Simulation summary

We ran r2SCAN+rVV10 on Na2NpCl6 (P42/mnm) and found that its m$_e$* is 29.00 m_0. We ran r2SCAN meta-GGA on LaIn$_2$Sn$_2$ (Cmcm) and found that its L* is 88, its CIE a* is 1, its b* coordinate in CIELAB colour space is 2 and its chroma C* is 2. When HfMnGa2 (Pnma) is calculated with r2SCAN meta-GGA, the g(E$_F$) is 0.51 per eV per atom. When Y$_6$SbAs$_3$Se$_2$ (C2/m) is calculated with r2SCAN+rVV10, the atomic volume is 25 Å3/atom. When Ag$_5$In$_2$Sn (I4/mmm) is calculated with r2SCAN meta-GGA (remark: elastically unstable), the mass density is 9.31 g/cc. When Ba$_3$Si$_2$As$_4$ (C2/c) is calculated with r2SCAN+rVV10, the main component V$_{zz}$ of the EFG tensor at Si is -2.33 ×10²¹ V/m² and the (V$_{xx}$ − V$_{yy}$)/V$_{zz}$ at the Si site is 0.79. We ran r2SCAN meta-GGA on Y$_3$Ga$_4$Ge$_2$ (C2/m) and found that its reflectivity for light of wavelength 450 nm is 48 %, its reflectivity for light of wavelength 550 nm is 53 %, its reflectivity for light of wavelength 633 nm is 53 % and its reflectivity for light of wavelength 650 nm is 53 %. When Y$_8$C$_3$NSe$_3$ (R$\bar{3}$m) is calculated with r2SCAN meta-GGA, the reflectivity for light of wavelength 450 nm is 27 %, the reflectivity for light of wavelength 550 nm is 31 %, the reflectivity for light of wavelength 633 nm is 31 % and the reflectivity for light of wavelength 650 nm is 31 %. When CoMnO$_4$ (P$\bar{1}$) is calculated with r2SCAN+U, the net magnetization is 0.0 μ_B/atom. We ran r2SCAN meta-GGA on Au$_2$HfGa (I4/mmm) and found that its modulus of the gallium nuclear quadrupole coupling e²Qq/h is 36.9 MHz and its highest-frequency Ga NQR line is 18.4 MHz. When SrZnCo$_2$F$_8$ (P2/m) is calculated with r2SCAN+U, the calculated smallest direct gap is 3.98 eV. We ran r2SCAN meta-GGA on Y$_4$Ni$_3$Ge (Pmm2) and found that its Y 4d projected DOS at the Fermi level (states/eV per Y atom) is 0.75, its Ni 3d projected DOS at the Fermi level (states/eV per Ni atom) is 0.36, its Ge 4s projected DOS at the Fermi level (states/eV per Ge atom) is 0.024 and its Ge 4p projected DOS at the Fermi level (states/eV per Ge atom) is 0.46. We ran r2SCAN meta-GGA on Pd$_4$Cu$_3$Ge (I4/mmm) (remark: elastically unstable) and found that its elastic tensor component C$_{11}$ is 283 GPa, its elastic tensor component C$_{12}$ is 85.3 GPa, its elastic tensor component C$_{13}$ is 152 GPa, its elastic tensor component C$_{33}$ is 229 GPa, its elastic tensor component C$_{44}$ is 78.9 GPa and its elastic tensor component C$_{66}$ is -5.6 GPa. We ran r2SCAN meta-GGA on Ni4Pd4Cu5 (I4/m) and found that its plasma frequency is 4.30 eV, its v$_F$,rms is 3.51 ×10⁵ m/s, its electrical resistivity times electron MFP is 13.9 ×10⁻¹⁶ Ω m², its minimum plasma frequency is 4.29 eV, its maximum plasma frequency is 4.31 eV and its product of resistivity and electron mean free path along the most favourable axis is 12.5 ×10⁻¹⁶ Ω m². When Ca$_2$RhPt$_3$Ge$_4$ (P$\bar{4}$m2) is calculated with r2SCAN meta-GGA, the elastic tensor component C$_{11}$ is 168 GPa, the elastic tensor component C$_{12}$ is 90.3 GPa, the elastic tensor component C$_{13}$ is 108 GPa, the elastic tensor component C$_{33}$ is 188 GPa, the elastic tensor component C$_{44}$ is 50.9 GPa and the elastic tensor component C$_{66}$ is 49.7 GPa. When CoNi4Ir2 (C2/m) is calculated with r2SCAN meta-GGA, the product of resistivity and electron mean free path along the least favourable axis is 13.2 ×10⁻¹⁶ Ω m² and the spin polarization of the current is 16 %. We ran r2SCAN meta-GGA on Al$_2$Ge$_2$O$_7$ (C2/c) and found that its bulk modulus B$_0$ is 121 GPa. When MgAu8Ga2 (P-1) is calculated with r2SCAN meta-GGA, the mean net atomic charge of Mg from Bader analysis is 1.65 e, the mean net atomic charge of Au from Bader analysis is -0.40 e and the mean net atomic charge of Ga from Bader analysis is 0.78 e. We ran r2SCAN+SOC on TlHg$_2$PaCl$_6$ (Fm$\bar{3}$m) and found that its VB spin splitting is 0.00 meV, its valence-band spin-splitting coefficient α is 0.00 eV Å, its spin-orbit-induced spin splitting in the conduction band is 0.00 meV and its CB spin-splitting coefficient α is 0.00 eV Å. We ran r2SCAN meta-GGA on ScFe2BC (Cmcm) (remark: metallic, and in good metals electrons carry most of the heat) and found that its ratio of bulk modulus to shear modulus is 1.74, its longitudinal wave velocity is 7.67 km s⁻¹, its transverse sound velocity is 4.37 km s⁻¹, its average sound speed v$_{avg}$ is 4.86 km s⁻¹, its Debye temperature (Θ$_D$) is 656 K and its minimal lattice thermal conductivity (k$_{min}$) is 1.9 W/mK. When BiB$_2$O$_4$(OH) (P3$_1$) is calculated with r2SCAN meta-GGA, the bulk modulus B$_0$ is 100 GPa. We ran r2SCAN+SOC on CoNiAl$_2$ (P4/mmm) and found that its Co orbital magnetic moment (spin quantization axis along c) is 0.030 μ_B, its Ni orbital magnetic moment (spin quantization axis along c) is 0.010 μ_B, its orbital moment per Co atom (M ∥ a) is 0.030 μ_B and its orbital moment per Ni atom (M ∥ a) is 0.005 μ_B. We ran r2SCAN meta-GGA on YMnGa6 (P4/mmm) and found that its atomic volume is 18 Å3/atom. When LiPuH2Cl8 (P-1) is calculated with r2SCAN+rVV10, the energy above the hull (EAH) is 36 meV per atom, the cohesive energy is 3.15 eV/atom, the mass density is 3.21 g/cc and the DFT+SOC formation energy is -1.467 eV/atom.